Computed values

Q: What does r2SCAN meta-GGA give for Sc substituting for Sn in La2Sn2O7 in Fd-3m (1 in 8)?
A: The a is 10.73 Å, the doped-site bond distance d_avg, averaged over the 6 nearest neighbours is 2.125 Å and the relative change in mean atomic volume is 0.133 %.